DFT results

Y3IrS2 (space group I4/mmm) by r2SCAN meta-GGA -> bulk modulus 90 GPa
CsKGeSe<sub>2</sub>S (space group No. 12) by r2SCAN+rVV10 -> electron mass (at 15° from [101]) 0.85 m_e, electron mass (along b) 1.1 m_e, electron mass (at 8° from [10−1]) 2.2 m_e
KH<sub>7</sub>C<sub>3</sub>O<sub>3</sub> (space group No. 12) by r2SCAN+rVV10 -> elastic constant (C46) 0.2 GPa
GdBi<sub>3</sub>V<sub>4</sub>O<sub>16</sub> (space group No. 21) by r2SCAN meta-GGA -> hole mass (along a) 0.74 m_e, hole mass (along b) 4.4 m_e, hole mass (along c) 8.0 m_e
Zr<sub>5</sub>Si<sub>2</sub>Sb<sub>2</sub> (space group No. 64) by r2SCAN meta-GGA -> interband ε2 (3 eV) 13, interband ε2 (5 eV) 11
Tl<sub>2</sub>CeTmSe<sub>4</sub> (space group No. 10) by r2SCAN+rVV10 -> hole mass (along b) 24 m_e
Fe<sub>3</sub>(PO<sub>4</sub>)<sub>2</sub>·8H<sub>2</sub>O (space group No. 12) by HSE06 hybrid DFT -> calculated least direct gap 3.91 eV
PbBi<sub>2</sub>O<sub>6</sub> (space group No. 136) by r2SCAN meta-GGA -> plasma frequency 1.89 eV, rms Fermi velocity 2.59 ×10⁵ m/s, resistivity times mean free path 38.9 ×10⁻¹⁶ Ω m², lowest plasma frequency 1.64 eV, highest plasma frequency 2.00 eV, resistivity times mean free path along best axis 33.5 ×10⁻¹⁶ Ω m²
Fe<sub>2</sub>Rh<sub>5</sub>Al (space group No. 55) by r2SCAN meta-GGA -> resistivity times mean free path along worst axis 21.0 ×10⁻¹⁶ Ω m², spin polarisation of current 27 %
Y<sub>2</sub>Zr<sub>8</sub>O<sub>19</sub> (space group No. 115) by r2SCAN meta-GGA -> electrons per atom (filled shells, Y 4d) 1.2, band centre from the valence band top (filled shells, Y 4d) -3.11 eV, electrons per atom (filled shells, Zr 4d) 1.7, band centre from the valence band top (filled shells, Zr 4d) -3.69 eV, electrons per atom (filled shells, O 2p) 4.9, band centre from the valence band top (filled shells, O 2p) -2.62 eV
YMn3B2 (space group P6/mmm) by r2SCAN meta-GGA -> states at the Fermi level 0.58 per eV per atom
CaMgTi2O6 (space group R3) by r2SCAN shifted to the HSE06 gap -> refractive index at 589 nm (across c) 2.15, refractive index at 589 nm (along c) 1.99
CaPdBi (space group F-43m) by r2SCAN+rVV10 -> mean Bader charge (Ca) 1.38 e, mean Bader charge (Pd) -0.92 e, mean Bader charge (Bi) -0.46 e
La<sub>2</sub>Rh<sub>4</sub>Sn<sub>3</sub>Sb (space group No. 115) by r2SCAN meta-GGA -> states at the Fermi level per eV per atom of its element (Sb 5p) 0.20
CuNiI<sub>4</sub> (space group No. 5) by r2SCAN+U+rVV10 -> mean electron effective mass 4.60 m_e
Rh<sub>7</sub>Zn<sub>5</sub>B<sub>3</sub> (space group No. 51) by r2SCAN meta-GGA -> bulk modulus 208 GPa
Hf6InAl (space group P4/mmm) by r2SCAN meta-GGA -> states at the Fermi level 0.73 per eV per atom
Ba<sub>3</sub>CrPu<sub>2</sub>O<sub>9</sub> (space group No. 156) by r2SCAN+U -> site moments (Cr) -2.43 μB
C15 PuAl<sub>2</sub> by r2SCAN meta-GGA -> states at Fermi level with spin-orbit coupling 1.01 per eV per atom
SmPdP (space group No. 194) by r2SCAN meta-GGA -> interband ε2 (3 eV) 8.3, interband ε2 (5 eV) 7.8
NaLiPbO3 (space group C2/m) by r2SCAN meta-GGA -> distance to the next valence band 0.00 eV
NbS<sub>2</sub>I<sub>2</sub> (space group No. 2) by r2SCAN+rVV10 -> hole density of states mass 3.4 m_e, effective density of valence states at 300 K 1.6e+20 per cm³, distance to the next valence band 0.51 eV
Ga2TeSeS (space group Cc) by r2SCAN+rVV10 -> hole mass (at 9° from c) 0.31 m_e, hole mass (at 9° from the normal to the bc plane) 1.6 m_e, hole mass (along b) 2.5 m_e
SrNi2Sn2 (space group C2/m) by r2SCAN meta-GGA (remark: elastically unstable) -> density 6.83 g/cm³
Cm(IO3)3 (space group P21/c) by r2SCAN meta-GGA -> electron mass (along b) 3.5 m_e, electron mass (at 14° from [101]) 3.6 m_e, electron mass (at 20° from [10−1]) 7.1 m_e
LaZnGa<sub>2</sub>Al (space group No. 119) by r2SCAN meta-GGA -> formation energy -0.6 eV/atom
ZrCu<sub>2</sub>Cd (space group No. 225) by r2SCAN meta-GGA -> states at the Fermi level 0.33 per eV per atom
Ca<sub>5</sub>AuZn<sub>2</sub> (space group No. 140) by r2SCAN meta-GGA -> states at the Fermi level 0.81 per eV per atom
Ca<sub>3</sub>Pb (space group No. 221) by r2SCAN meta-GGA -> sunlight absorbed by an opaque piece 50 %, daylight through a 10 nm film 18 %, mean interband ε2 from 800 to 2500 nm 13
TlLuP2S6 (space group P21) by r2SCAN shifted to the HSE06 gap -> onset of direct absorption at 1 per μm 3.38 eV, calculated onset above band gap 0.29 eV, onset of direct absorption at 10 per μm 3.89 eV, direct absorption at 589 nm 0.00 per μm, efficiency of an ideal solar cell 0.5 μm thick by direct absorption 1.7 %
Sc<sub>3</sub>AgC (space group No. 74) by r2SCAN meta-GGA -> absorption of a small sphere in water (400 to 700 nm) 16 μm²/μm³, absorption of a small sphere in water (700 to 1350 nm) 7.3 μm²/μm³
Nb<sub>2</sub>O<sub>2</sub>(Se<sub>2</sub>O<sub>5</sub>)(SeO<sub>3</sub>)<sub>2</sub> (space group No. 7) by r2SCAN meta-GGA -> mean electron effective mass 1.90 m_e